Computed values

Pca2₁ Hf0.5Zr0.5O2 with 6.25% Ge on the cation sites ((001) film, in-plane biaxial strain -1%, a single quasi-random Hf15Zr15Ge2O64 configuration, best (lowest) unconstrained path found for reversing P in 32 f.u.) was studied in r2SCAN+rVV10 (remark: not checked against measurements), where its switching barrier equals 19.4 meV per formula unit.
Al (aluminum) (No. 225) (under [221] uniaxial tensile stress) was studied in RPBE, where its true tensile stress (at 15% tensile strain) equals 5.16 GPa and its true tensile stress (at 17.5% tensile strain) equals 4.57 GPa.
Within r2SCAN-D4/SMD//B3LYP-D4 with no outer waters, the aqueous conversion of [Cu(C2H4N4)(OH)] (linear, singlet, ligand bound by 1 ring N, protonated at ring N) to [Cu(C2H3N4)(H2O)] (linear, singlet, ligand bound by 1 ring N) (balanced by liquid water; ligand, in any protonation state: 3-amino-1,2,4-triazole) (remark: not checked against measurements) is found to have a standard Gibbs energy change at 25 °C of 20.7 kJ/mol.
the reaction SiClN(C(CH3)(NCH3))(CH3)* → Me-amd* + SiCl* on Ru/Si-terminated CsCl-type RuSi(110) (Me-amd: N,N'-dimethylacetamidinate) was studied in rev-vdW-DF2 (remark: this method missed its lab check), where its activation barrier from the adsorbed reactant equals 0.46 eV.
The reaction HfCl4 → HfCl3* + Cl* at a full inhibitor layer of pyridine (bound by pyridine → C5H4N* + ½ H2; 4.6 per nm²) on bare Mo(110) (1.54 nm² cell, gas at 10 Pa) was studied in transition-state theory on rev-vdW-DF2//r2SCAN+rVV10 (remark: not checked against measurements; other bonds change too; the product can fall back, so it assumes a further step that takes 1 s; with estimated vibrations), where its log10 of the net rate per site in s⁻¹, ignoring competing reactions (150 °C) equals -12.6, its log10 of the net rate per site in s⁻¹, ignoring competing reactions (250 °C) equals -11.1 and its log10 of the net rate per site in s⁻¹, ignoring competing reactions (350 °C) equals -11.4.
Mo3 cluster adsorbed on clean RuAl(110) (lowest in energy among the flat-lying isomers) was studied in DFT-PBEsol, where its shortest Mo-Mo distance within the cluster equals 2.32 Å, its shortest distance to a surface Ru atom equals 2.38 Å, its net Bader charge on the cluster equals 0.02 e, its net Hirshfeld spin moment on the cluster equals 0.0 μB and its adhesion energy against the free cluster frozen in this shape (positive if bound) equals 11.45 eV.
the aqueous hydrolysis of the Si-N bond of Si(NH2)2(OH)-NHSiH3 (Si3N4 cluster model) assisted by F⁻ (associative pathway, 3 additional explicit waters, etchant concentration 1 mol/L) was studied in r2SCAN-D4/SMD//B3LYP-D4 (remark: this method missed its lab check; the change with temperature is unreliable; ωB97M-V's Si-N barriers are far below those from measured etch rates), where its log10 of the Eyring rate per bond in s⁻¹ (80 °C, 1 mol/L of etchant) equals 1.3.
Within RPBE-D3//r2SCAN+rVV10, BH3/m-ZrO2(-111) (clean surface) (adsorbed as the whole molecule, 0.75 per square nanometre) (remark: not checked against measurements) is found to have an adsorption energy (against half a free B2H6 molecule) of -1.06 eV.